Simulation summary

Crystal & Symmetry & Case & Theory & Remark & Result \\
\hline
β-Si3N4 & P63/m & P on Si's site, charge -2, spin 1/2, about C1 symmetry, nucleus: N with 3 Si at 1.72 to 1.75 Å, 3.04 Å from the atom with the most spin & HSE & this charge is never the stable one & smallest-magnitude principal value of the ¹⁴N hyperfine tensor 2.55 MHz; ¹⁴N principal hyperfine coupling constant (middle by magnitude) 2.62 MHz; principal ¹⁴N hyperfine coupling constant of largest magnitude 7.67 MHz; core polarisation term of the ¹⁴N isotropic HFCC -1.50 MHz \\
a-Hf2Si2O5N2 & - & reaction Hf-O + H2O → Hf-OH + H-O of one molecule with one Hf-O bond, single reaction site picked for a low TS: breaking bond 2.21 Å, first shell of attacked Hf 6 O, first shell of leaving O 3 Hf, angles to the bond at leaving atom 99° and 137° & PBE0-D3(BJ) on r2SCAN+rVV10 geometries & a learned potential made the glass & calculated E_g (Γ point, unreacted cell without the molecule) 4.85 eV; calculated E_g(Γ) of the cell in the reactant complex 4.91 eV \\
bare (111)-oriented rhodium surface & - & C atom (bonded to 3 H and Si; one of 3 alike) of intact adsorbed SiMe3(NMe2), adsorption density 1.01 nm⁻² & r2SCAN ΔSCF on r2SCAN+rVV10 geometries & its lab check passed, but had no case like this & BE(C 1s) relative to the Fermi edge with single-line experimental calibration 284.00 eV \\
2H-molybdenum diselenide & - & As-for-Mo substitution (AsMo), atoms exchanged with reservoirs of the pure elements & HSE & not converged with the cell's size; a hybrid suits this metal reservoir poorly; not checked against measurements & defect formation energy ΔH_D,q (q = +1, E_F = E_V) 4.93 eV \\